Relaxed structures from a DFT study of Mg on Hf's site at the coherent twin boundary through the cations on (111) in HfN (Fm-3m)

They can include metastable forms and reference structures, such as a clean host or a free molecule. Learned potentials proposed many of the starting structures, and made any amorphous part.

A guest at one site (Hf125MgN126), relaxed in r2SCAN:
252
Lattice="9.6 0 0 -4.8 8.3139 0 0 0 36.7369" pbc="T T T"
Hf 1.604 0.926 1.254
Hf 4.796 0.926 1.254
Hf 8 0.929 1.261
Hf -0.009 3.7 1.251
Hf 3.2 3.69 1.254
Hf 6.409 3.7 1.251
Hf -1.6 6.456 1.251
Hf 1.595 6.464 1.261
Hf 4.805 6.464 1.261
N 3.2 7.39 2.51
N 0.012 1.847 2.558
N 3.2 1.848 2.56
N 6.388 1.847 2.558
N -1.6 4.619 2.565
N 1.606 4.608 2.558
N 4.794 4.608 2.558
N -3.194 7.401 2.558
N -0.006 7.401 2.558
Hf 8 2.765 3.849
Hf 0.005 5.546 3.849
Hf 6.395 5.546 3.849
Hf 3.2 5.58 3.838
Hf 1.632 8.295 3.838
Hf 4.768 8.295 3.838
Hf 3.2 0.006 3.864
Hf 1.605 2.768 3.864
Hf 4.795 2.768 3.864
N 1.606 0.927 5.171
N 4.794 0.927 5.171
N 8 0.939 5.187
N -0.001 3.695 5.183
N 3.2 3.688 5.171
N 6.401 3.695 5.183
N -1.6 6.466 5.183
N 1.587 6.459 5.187
N 4.813 6.459 5.187
Hf 0.026 1.848 6.486
Mg 3.2 1.848 6.493
Hf 6.374 1.848 6.486
Hf -1.6 4.619 6.487
Hf 1.613 4.597 6.486
Hf 4.787 4.597 6.486
Hf -3.187 7.412 6.486
Hf -0.013 7.412 6.486
Hf 3.2 7.39 6.454
N 3.2 0.016 7.713
N 1.613 2.764 7.713
N 4.787 2.764 7.713
N 8 2.766 7.725
N 0.004 5.545 7.725
N 3.2 5.544 7.73
N 6.396 5.545 7.725
N 1.602 8.313 7.73
N 4.798 8.313 7.73
Hf 1.609 0.929 9.104
Hf 4.791 0.929 9.104
Hf 8 0.921 9.113
Hf -0.007 3.699 9.124
Hf 3.2 3.684 9.104
Hf 6.407 3.699 9.124
Hf -1.6 6.458 9.124
Hf 1.602 6.468 9.113
Hf 4.798 6.468 9.113
N 0.001 0.001 10.51
N 6.399 0.001 10.51
N -1.6 2.771 10.507
N 1.596 2.774 10.503
N 4.804 2.774 10.503
N -3.2 5.543 10.507
N 0 5.543 10.507
N 3.2 5.541 10.51
N -1.6 8.309 10.503
Hf -0.001 1.847 11.759
Hf 3.2 1.848 11.754
Hf 6.401 1.847 11.759
Hf -1.6 4.619 11.781
Hf 1.6 4.62 11.759
Hf 4.8 4.62 11.759
Hf -3.201 7.39 11.759
Hf 0.001 7.39 11.759
Hf 3.2 7.39 11.771
N 1.601 0.924 13.055
N 4.799 0.924 13.055
N 8 0.926 13.057
N 0.004 3.693 13.056
N 3.2 3.694 13.055
N 6.396 3.693 13.056
N -1.6 6.471 13.056
N 1.598 6.465 13.057
N 4.802 6.465 13.057
Hf 0 0 14.39
Hf 6.4 0 14.39
Hf 1.596 2.773 14.389
Hf 4.804 2.773 14.389
Hf 8 2.769 14.39
Hf 0.002 5.544 14.39
Hf 3.2 5.542 14.39
Hf 6.398 5.544 14.39
Hf -1.6 8.31 14.389
N 0 1.847 15.695
N 3.2 1.848 15.688
N 6.4 1.847 15.695
N -1.6 4.619 15.694
N 1.601 4.619 15.695
N 4.8 4.619 15.695
N -3.2 7.391 15.695
N 0 7.391 15.695
N 3.2 7.39 15.694
Hf 1.602 0.925 16.991
Hf 4.798 0.925 16.991
Hf 8 0.925 16.99
Hf 0.001 3.694 16.992
Hf 3.2 3.693 16.991
Hf 6.399 3.694 16.992
Hf -1.6 6.468 16.992
Hf 1.599 6.466 16.99
Hf 4.801 6.466 16.99
N -0.001 0 18.301
N 3.2 0 18.302
N 6.401 0 18.301
N -1.6 2.772 18.302
N 1.6 2.772 18.302
N 4.8 2.772 18.302
N -3.199 5.542 18.302
N -0.001 5.542 18.302
N 3.2 5.543 18.301
Hf 0 1.847 19.612
Hf 3.2 1.848 19.609
Hf 6.401 1.847 19.612
Hf -1.6 4.619 19.612
Hf 1.6 4.62 19.612
Hf 4.8 4.62 19.612
Hf -3.201 7.39 19.612
Hf 0.001 7.39 19.612
Hf 3.2 7.39 19.613
N 1.601 0.924 20.909
N 4.799 0.924 20.909
N 8 0.924 20.91
N 0 3.695 20.908
N 3.2 3.694 20.909
N 6.4 3.695 20.908
N -1.6 6.467 20.908
N 1.6 6.466 20.91
N 4.8 6.466 20.91
Hf 0 0 22.215
Hf 3.2 0 22.216
Hf 6.4 0 22.215
Hf -1.6 2.773 22.216
Hf 1.6 2.771 22.216
Hf 4.8 2.771 22.216
Hf -3.198 5.542 22.216
Hf -0.002 5.542 22.216
Hf 3.2 5.543 22.215
N 0 1.846 23.546
N 3.2 1.848 23.547
N 6.4 1.846 23.546
N -1.6 4.619 23.546
N 1.601 4.619 23.546
N 4.799 4.619 23.546
N -3.201 7.391 23.546
N 0.001 7.391 23.546
N 3.2 7.39 23.546
Hf 1.6 0.924 24.839
Hf 4.8 0.924 24.839
Hf 8 0.924 24.838
Hf -0.001 3.696 24.836
Hf 3.2 3.695 24.839
Hf 6.401 3.696 24.836
Hf -1.6 6.465 24.836
Hf 1.599 6.466 24.838
Hf 4.801 6.466 24.838
N 0 0 26.1
N 3.2 0 26.101
N 6.4 0 26.1
N -1.6 2.772 26.101
N 1.6 2.771 26.101
N 4.8 2.771 26.101
N -3.199 5.542 26.101
N -0.001 5.542 26.101
N 3.2 5.542 26.1
Hf 0 1.847 27.492
Hf 3.2 1.848 27.493
Hf 6.4 1.847 27.492
Hf -1.6 4.619 27.492
Hf 1.6 4.619 27.492
Hf 4.8 4.619 27.492
Hf -3.201 7.39 27.492
Hf 0 7.39 27.492
Hf 3.2 7.39 27.492
N 3.2 0 28.885
N 1.6 2.771 28.885
N 4.8 2.771 28.885
N 8 2.769 28.882
N 0.002 5.544 28.882
N 3.2 5.545 28.881
N 6.398 5.544 28.882
N 1.602 8.313 28.881
N 4.798 8.313 28.881
Hf 1.595 0.921 30.138
Hf 4.805 0.921 30.138
Hf 8 0.924 30.145
Hf -0.001 3.696 30.137
Hf 3.2 3.7 30.138
Hf 6.401 3.696 30.137
Hf -1.6 6.465 30.137
Hf 1.6 6.466 30.145
Hf 4.8 6.466 30.145
N 3.2 1.848 31.434
N 0.006 1.85 31.435
N 6.394 1.85 31.435
N -1.6 4.619 31.441
N 1.601 4.612 31.435
N 4.799 4.612 31.435
N -3.195 7.394 31.435
N -0.005 7.394 31.435
N 3.2 7.39 31.433
Hf 1.597 2.773 32.773
Hf 4.803 2.773 32.773
Hf 8 2.763 32.768
Hf 0.007 5.547 32.768
Hf 3.2 5.547 32.767
Hf 6.393 5.547 32.768
Hf -1.6 8.311 32.773
Hf 1.604 8.311 32.767
Hf 4.796 8.311 32.767
N 1.599 0.923 34.068
N 4.801 0.923 34.068
N 8 0.93 34.078
N -0.006 3.698 34.07
N 3.2 3.697 34.068
N 6.406 3.698 34.07
N -1.6 6.46 34.07
N 1.595 6.463 34.078
N 4.805 6.463 34.078
Hf 0.006 1.85 35.37
Hf 3.2 1.848 35.372
Hf 6.394 1.85 35.37
Hf -1.6 4.619 35.375
Hf 1.601 4.612 35.37
Hf 4.799 4.612 35.37
Hf -3.195 7.394 35.37
Hf -0.005 7.394 35.37
Hf 3.2 7.39 35.351
N 1.598 2.772 36.684
N 4.802 2.772 36.684
N 8 2.763 36.673
N 0.007 5.547 36.673
N 3.2 5.548 36.68
N 6.393 5.547 36.673
N -1.6 8.312 36.684
N 1.605 8.311 36.68
N 4.795 8.311 36.68

A guest at one site (Hf125MgN126), relaxed in r2SCAN:
252
Lattice="9.6 0 0 -4.8 8.3139 0 0 0 36.7369" pbc="T T T"
Hf 0 3.714 1.242
Hf -1.583 6.457 1.242
Hf 1.583 6.457 1.242
Hf 1.592 0.919 1.262
Hf 4.8 0.932 1.258
Hf 8.009 0.919 1.262
Hf 3.207 3.691 1.258
Hf 6.393 3.691 1.258
Hf 4.8 6.476 1.262
N 3.194 1.844 2.55
N 6.406 1.844 2.55
N -1.597 4.62 2.54
N 1.597 4.62 2.54
N 4.8 4.626 2.55
N 0 7.387 2.54
N 0 1.82 2.568
N -3.223 7.404 2.568
N 3.223 7.404 2.568
Hf -1.597 2.772 3.84
Hf 1.597 2.772 3.84
Hf 4.8 2.771 3.85
Hf -3.198 5.545 3.84
Hf 0 5.543 3.85
Hf 3.198 5.545 3.84
Hf -1.601 8.311 3.84
Hf 1.601 8.311 3.84
Mg 0 0 3.861
N 1.585 0.915 5.161
N 4.8 0.931 5.18
N 8.015 0.915 5.161
N 0 3.684 5.173
N 3.206 3.692 5.18
N 6.394 3.692 5.18
N -1.609 6.472 5.173
N 1.609 6.472 5.173
N 4.8 6.484 5.161
Hf 0 1.842 6.464
Hf 3.213 1.855 6.482
Hf 6.387 1.855 6.482
Hf -1.597 4.62 6.459
Hf 1.597 4.62 6.459
Hf 4.8 4.604 6.482
Hf -3.204 7.393 6.464
Hf 0 7.387 6.459
Hf 3.204 7.393 6.464
N 0 0 7.72
N 3.198 0 7.716
N 6.402 0 7.716
N -1.599 2.77 7.716
N 1.599 2.77 7.716
N 4.8 2.771 7.742
N -3.201 5.544 7.716
N 0 5.543 7.724
N 3.201 5.544 7.716
Hf 1.599 0.923 9.111
Hf 4.8 0.923 9.112
Hf 8.001 0.923 9.111
Hf 0 3.695 9.11
Hf 3.199 3.695 9.112
Hf 6.401 3.695 9.112
Hf -1.6 6.466 9.11
Hf 1.6 6.466 9.11
Hf 4.8 6.468 9.111
N 0 0 10.503
N 3.199 0.001 10.501
N 6.401 0.001 10.501
N -1.6 2.77 10.501
N 1.6 2.77 10.501
N 4.8 2.771 10.507
N -3.201 5.543 10.501
N 0 5.543 10.503
N 3.201 5.543 10.501
Hf 0 1.849 11.768
Hf 3.2 1.848 11.77
Hf 6.4 1.848 11.77
Hf -1.6 4.619 11.769
Hf 1.6 4.619 11.769
Hf 4.8 4.618 11.77
Hf -3.199 7.39 11.768
Hf 0 7.39 11.769
Hf 3.199 7.39 11.768
N 1.599 0.923 13.058
N 4.8 0.923 13.058
N 8.001 0.923 13.058
N 0 3.695 13.058
N 3.199 3.696 13.058
N 6.401 3.696 13.058
N -1.6 6.467 13.058
N 1.6 6.467 13.058
N 4.8 6.468 13.058
Hf 0 0 14.389
Hf 3.201 0.001 14.389
Hf 6.399 0.001 14.389
Hf -1.601 2.772 14.389
Hf 1.601 2.772 14.389
Hf 4.8 2.771 14.388
Hf -3.2 5.542 14.389
Hf 0 5.543 14.389
Hf 3.2 5.542 14.389
N 0 1.848 15.695
N 3.2 1.847 15.697
N 6.4 1.847 15.697
N -1.6 4.619 15.696
N 1.6 4.619 15.696
N 4.8 4.619 15.697
N -3.199 7.39 15.695
N 0 7.39 15.696
N 3.199 7.39 15.695
Hf 1.6 0.924 16.993
Hf 4.8 0.924 16.992
Hf 8 0.924 16.993
Hf 0 3.694 16.994
Hf 3.2 3.695 16.992
Hf 6.4 3.695 16.992
Hf -1.601 6.467 16.994
Hf 1.601 6.467 16.994
Hf 4.8 6.467 16.993
N 0 0 18.303
N 3.201 0 18.304
N 6.399 0 18.304
N -1.601 2.772 18.304
N 1.601 2.772 18.304
N 4.8 2.771 18.304
N -3.2 5.542 18.304
N 0 5.543 18.303
N 3.2 5.542 18.304
Hf 0 1.848 19.613
Hf 3.2 1.847 19.613
Hf 6.4 1.847 19.613
Hf -1.599 4.619 19.614
Hf 1.599 4.619 19.614
Hf 4.8 4.619 19.613
Hf -3.2 7.39 19.613
Hf 0 7.389 19.614
Hf 3.2 7.39 19.613
N 1.6 0.924 20.91
N 4.8 0.924 20.91
N 8 0.924 20.91
N 0 3.695 20.911
N 3.2 3.695 20.91
N 6.4 3.695 20.91
N -1.6 6.467 20.911
N 1.6 6.467 20.911
N 4.8 6.467 20.91
Hf 0 0 22.218
Hf 3.2 0.001 22.218
Hf 6.4 0.001 22.218
Hf -1.601 2.771 22.218
Hf 1.601 2.771 22.218
Hf 4.8 2.771 22.218
Hf -3.2 5.542 22.218
Hf 0 5.543 22.217
Hf 3.2 5.542 22.218
N 0 1.848 23.549
N 3.199 1.847 23.549
N 6.401 1.847 23.549
N -1.6 4.619 23.549
N 1.6 4.619 23.549
N 4.8 4.619 23.549
N -3.2 7.39 23.549
N 0 7.39 23.549
N 3.2 7.39 23.549
Hf 1.6 0.924 24.84
Hf 4.8 0.925 24.839
Hf 8 0.924 24.84
Hf 0 3.695 24.84
Hf 3.201 3.695 24.839
Hf 6.399 3.695 24.839
Hf -1.6 6.466 24.84
Hf 1.6 6.466 24.84
Hf 4.8 6.466 24.84
N 0 0 26.102
N 3.2 0 26.103
N 6.4 0 26.103
N -1.6 2.771 26.103
N 1.6 2.771 26.103
N 4.8 2.771 26.105
N -3.2 5.543 26.103
N 0 5.543 26.104
N 3.2 5.543 26.103
Hf 0 1.848 27.494
Hf 3.2 1.847 27.494
Hf 6.4 1.847 27.494
Hf -1.6 4.619 27.495
Hf 1.6 4.619 27.495
Hf 4.8 4.619 27.494
Hf -3.2 7.39 27.494
Hf 0 7.39 27.495
Hf 3.2 7.39 27.494
N 0 0 28.888
N 3.2 0 28.885
N 6.4 0 28.885
N -1.6 2.772 28.885
N 1.6 2.772 28.885
N 4.8 2.771 28.887
N -3.2 5.543 28.885
N 0 5.543 28.887
N 3.2 5.543 28.885
Hf 1.603 0.925 30.14
Hf 4.8 0.922 30.142
Hf 7.998 0.925 30.14
Hf 0 3.696 30.143
Hf 3.199 3.696 30.142
Hf 6.401 3.696 30.142
Hf -1.599 6.466 30.143
Hf 1.599 6.466 30.143
Hf 4.8 6.463 30.14
N 0 1.846 31.438
N 3.199 1.847 31.438
N 6.402 1.847 31.438
N -1.604 4.617 31.436
N 1.604 4.617 31.436
N 4.8 4.621 31.438
N -3.201 7.391 31.438
N 0 7.395 31.436
N 3.201 7.391 31.438
Hf 0 0 32.775
Hf -1.598 2.774 32.772
Hf 1.598 2.774 32.772
Hf 4.8 2.771 32.77
Hf -3.196 5.542 32.772
Hf 0 5.543 32.764
Hf 3.196 5.542 32.772
Hf -1.598 8.311 32.772
Hf 1.598 8.311 32.772
N 1.603 0.925 34.071
N 4.8 0.928 34.073
N 7.997 0.925 34.071
N 0 3.692 34.076
N 3.203 3.693 34.073
N 6.397 3.693 34.073
N -1.603 6.468 34.076
N 1.603 6.468 34.076
N 4.8 6.463 34.071
Hf 0 1.843 35.373
Hf 3.196 1.845 35.375
Hf 6.404 1.845 35.375
Hf -1.601 4.618 35.365
Hf 1.601 4.618 35.365
Hf 4.8 4.623 35.375
Hf -3.204 7.392 35.373
Hf 0 7.391 35.365
Hf 3.204 7.392 35.373
N 0 0 36.685
N -1.596 2.772 36.686
N 1.596 2.772 36.686
N 4.8 2.771 36.671
N -3.197 5.546 36.686
N 0 5.543 36.657
N 3.197 5.546 36.686
N -1.601 8.31 36.686
N 1.601 8.31 36.686

A guest at one site (Hf125MgN126), relaxed in r2SCAN with forces of up to 0.10 eV/Å left:
252
Lattice="9.6 0 0 -4.8 8.3139 0 0 0 36.7369" pbc="T T T"
Hf 1.6 6.466 1.246
Hf 1.6 0.924 1.252
Hf 4.8 0.926 1.252
Hf 8 0.926 1.252
Hf -0.002 3.694 1.252
Hf 3.202 3.694 1.252
Hf 6.4 3.695 1.252
Hf -1.602 6.465 1.252
Hf 4.802 6.465 1.252
N 6.4 1.847 2.55
N -1.6 4.619 2.55
N 1.6 4.617 2.548
N 4.8 4.619 2.55
N -0.002 7.391 2.548
N 3.202 7.391 2.548
N 0.002 1.846 2.553
N 3.198 1.846 2.553
N -3.2 7.393 2.553
Hf 3.201 -0.001 3.859
Hf 6.4 -0.001 3.852
Hf 9.599 -0.001 3.859
Hf -1.601 2.772 3.855
Hf 1.6 2.772 3.859
Hf 4.801 2.772 3.855
Hf -3.2 5.542 3.855
Hf 0.001 5.543 3.852
Hf 3.199 5.543 3.852
N 1.6 0.924 5.181
N 4.794 0.928 5.185
N 8.006 0.928 5.185
N -0.001 3.688 5.185
N 3.201 3.688 5.185
N 6.4 3.695 5.182
N -1.607 6.469 5.185
N 1.6 6.466 5.16
N 4.807 6.469 5.185
Hf 0.013 1.84 6.504
Hf 3.187 1.84 6.504
Hf 6.4 1.847 6.475
Hf -1.6 4.619 6.475
Hf 1.6 4.631 6.465
Hf 4.8 4.619 6.475
Hf -3.2 7.405 6.504
Hf 0.011 7.384 6.465
Hf 3.189 7.384 6.465
N -1.597 2.769 7.74
N 1.6 2.782 7.729
N 4.797 2.769 7.74
N -3.2 5.547 7.74
N 0.001 5.543 7.736
N 3.199 5.543 7.736
N -1.59 8.308 7.729
N 1.6 8.312 7.736
N 4.79 8.308 7.729
Mg 1.6 0.924 9.123
Hf 4.805 0.905 9.122
Hf 7.995 0.905 9.122
Hf 0.013 3.709 9.122
Hf 3.187 3.709 9.122
Hf 6.4 3.695 9.122
Hf -1.581 6.471 9.122
Hf 1.6 6.466 9.122
Hf 4.781 6.471 9.122
N -1.596 2.769 10.505
N 1.6 2.782 10.515
N 4.796 2.769 10.505
N -3.2 5.547 10.505
N 0.002 5.544 10.508
N 3.198 5.544 10.508
N -1.591 8.309 10.515
N 1.6 8.312 10.508
N 4.791 8.309 10.515
Hf 0.013 1.84 11.742
Hf 3.187 1.84 11.742
Hf -3.2 7.405 11.742
Hf 6.4 1.848 11.769
Hf -1.6 4.619 11.769
Hf 1.6 4.631 11.779
Hf 4.8 4.619 11.769
Hf 0.01 7.384 11.779
Hf 3.19 7.384 11.779
N 1.6 0.924 13.063
N 4.796 0.927 13.06
N 8.004 0.927 13.06
N -0.001 3.69 13.06
N 3.201 3.69 13.06
N 6.4 3.695 13.063
N -1.605 6.468 13.06
N 1.6 6.466 13.085
N 4.805 6.468 13.06
Hf 0 0 14.385
Hf 3.2 0 14.385
Hf 6.4 0 14.394
Hf -1.599 2.771 14.389
Hf 1.6 2.771 14.385
Hf 4.799 2.771 14.389
Hf -3.2 5.543 14.389
Hf 0 5.543 14.394
Hf 3.2 5.543 14.394
N 0.001 1.847 15.693
N 3.199 1.847 15.693
N 6.4 1.848 15.695
N -1.601 4.618 15.695
N 1.6 4.617 15.696
N 4.801 4.618 15.695
N -3.2 7.392 15.693
N -0.002 7.391 15.696
N 3.202 7.391 15.696
Hf 1.6 0.924 16.991
Hf 4.801 0.925 16.993
Hf 7.999 0.925 16.993
Hf -0.001 3.695 16.993
Hf 3.201 3.695 16.993
Hf 6.4 3.695 16.993
Hf -1.6 6.465 16.993
Hf 1.6 6.466 16.999
Hf 4.8 6.465 16.993
N 0.001 0 18.302
N 3.199 0 18.302
N 6.4 0.002 18.304
N -1.599 2.771 18.304
N 1.6 2.771 18.302
N 4.799 2.771 18.304
N -3.2 5.544 18.304
N -0.001 5.542 18.304
N 3.201 5.542 18.304
Hf 0 1.848 19.614
Hf 3.2 1.848 19.614
Hf 6.4 1.847 19.613
Hf -1.599 4.619 19.613
Hf 1.6 4.619 19.614
Hf 4.799 4.619 19.613
Hf -3.2 7.39 19.614
Hf 0 7.39 19.614
Hf 3.2 7.39 19.614
N 1.6 0.924 20.909
N 4.8 0.924 20.91
N 8 0.924 20.91
N 0 3.695 20.91
N 3.2 3.695 20.91
N 6.4 3.695 20.908
N -1.6 6.467 20.91
N 1.6 6.466 20.909
N 4.8 6.467 20.91
Hf 0.001 0 22.215
Hf 3.199 0 22.215
Hf 6.4 -0.001 22.214
Hf -1.601 2.772 22.215
Hf 1.6 2.77 22.215
Hf 4.801 2.772 22.215
Hf -3.2 5.542 22.215
Hf 0.001 5.543 22.214
Hf 3.199 5.543 22.214
N 0.001 1.847 23.548
N 3.199 1.847 23.548
N 6.4 1.848 23.547
N -1.601 4.618 23.547
N 1.6 4.619 23.548
N 4.801 4.618 23.547
N -3.2 7.391 23.548
N 0 7.39 23.548
N 3.2 7.39 23.548
Hf 1.6 0.924 24.841
Hf 4.801 0.924 24.839
Hf 7.999 0.924 24.839
Hf -0.001 3.695 24.839
Hf 3.201 3.695 24.839
Hf 6.4 3.695 24.84
Hf -1.6 6.466 24.839
Hf 1.6 6.466 24.841
Hf 4.8 6.466 24.839
N 0 0 26.099
N 3.2 0 26.099
N 6.4 0 26.1
N -1.6 2.771 26.1
N 1.6 2.771 26.099
N 4.8 2.771 26.1
N -3.2 5.542 26.1
N 0 5.543 26.1
N 3.2 5.543 26.1
Hf -0.001 1.848 27.491
Hf 3.201 1.848 27.491
Hf 6.4 1.847 27.491
Hf -1.599 4.619 27.491
Hf 1.6 4.619 27.491
Hf 4.799 4.619 27.491
Hf -3.2 7.389 27.491
Hf 0 7.39 27.491
Hf 3.2 7.39 27.491
N 0 0 28.883
N 3.2 0 28.883
N 6.4 -0.001 28.882
N -1.601 2.772 28.882
N 1.6 2.772 28.883
N 4.801 2.772 28.882
N -3.2 5.542 28.882
N 0.001 5.543 28.882
N 3.199 5.543 28.882
Hf 1.6 0.924 30.139
Hf 4.801 0.925 30.143
Hf 7.999 0.925 30.143
Hf -0.001 3.696 30.143
Hf 3.201 3.696 30.143
Hf 6.4 3.695 30.143
Hf -1.6 6.465 30.143
Hf 1.6 6.466 30.142
Hf 4.8 6.465 30.143
N 0.002 1.846 31.434
N 3.198 1.846 31.434
N 6.4 1.847 31.435
N -1.6 4.619 31.435
N 1.6 4.619 31.433
N 4.8 4.619 31.435
N -3.2 7.393 31.434
N 0 7.39 31.433
N 3.2 7.39 31.433
Hf -0.001 0 32.768
Hf 3.201 0 32.768
Hf 6.4 -0.001 32.768
Hf 1.6 2.772 32.768
Hf 4.802 2.772 32.766
Hf 7.998 2.772 32.766
Hf 0.001 5.543 32.768
Hf 3.199 5.543 32.768
Hf 6.4 5.541 32.766
N 1.6 0.924 34.071
N 4.799 0.925 34.071
N 8.001 0.925 34.071
N 0 3.694 34.071
N 3.2 3.694 34.071
N 6.4 3.695 34.075
N -1.601 6.467 34.071
N 1.6 6.466 34.072
N 4.801 6.467 34.071
Hf 0.001 1.847 35.369
Hf 3.199 1.847 35.369
Hf 6.4 1.845 35.369
Hf -1.598 4.62 35.369
Hf 1.6 4.619 35.367
Hf 4.798 4.62 35.369
Hf -3.2 7.391 35.369
Hf 0 7.39 35.367
Hf 3.2 7.39 35.367
N 0 0 36.679
N 3.2 0 36.679
N 6.4 0.001 36.679
N -1.6 2.771 36.677
N 1.6 2.772 36.679
N 4.8 2.771 36.677
N -3.2 5.543 36.677
N -0.001 5.542 36.679
N 3.201 5.542 36.679
